Calculated properties

(101)-oriented α-cristobalite SiO2 with a single-silanol surface concentration of 4.9 × 10¹⁴ cm⁻², surface O atom (bonded to Si, and to Hf of the adsorbate; 0.3 Å below the adsorbate-free surface's top heavy atom) beside the adsorbed product of the step O-HfCl3* + H2S → O-HfCl2(SH)* + HCl (earlier: HfCl4 binds at O-H and loses Cl as HCl), adsorbate coverage of 0.61 per nm² / HSE06 ΔSCF on r2SCAN+rVV10 geometries (remark: its lab check passed, but had no case like this; the product may have lower forms) / O 1s core-level binding energy (CLBE, from the surface's pre-adsorption vacuum level, aligned to one measured peak): 537.15 eV / ΔBE(O 1s) vs. the substrate peak: -0.80 eV
hydroxylated (-111) surface of monoclinic HfO2 with 2.3 terminal and 2.3 bridging OH groups per nm², surface O atom (bonded to 2 H and Hf; donating an H bond to Cl; 0.2 Å above the adsorbate-free surface's top heavy atom) beside reacted Si2Cl6 (split into Cl5Si2 (on Hf and O) and Cl (on Hf)), adsorbate coverage of 0.76 per nm² / PBEsol ΔSCF on r2SCAN+rVV10 geometries (remark: its lab check passed, but had no case like this; other products may be lower) / O 1s core-level binding energy (CLBE, from the surface's pre-adsorption vacuum level, aligned to one measured peak): 538.97 eV / ΔBE(O 1s) vs. the substrate peak: 3.63 eV
hydroxylated α-Al2O3(0001), with 15.3 bridging OH per nm², surface O atom (bonded to Al, and to P of the adsorbate; accepting an H bond from O; 0.3 Å above the adsorbate-free surface's top heavy atom) beside reacted PCl3 (split into Cl2P (on O) and HCl (with H from the slab, with no bond to the surface)), coverage 0.73 per nm² / HSE06 ΔSCF on r2SCAN+rVV10 geometries (remark: its lab check passed, but had no case like this; other products may be lower) / O 1s core-level binding energy (CLBE, from the surface's pre-adsorption vacuum level, aligned to one measured peak): 535.88 eV / ΔBE(O 1s) vs. the substrate peak: 1.72 eV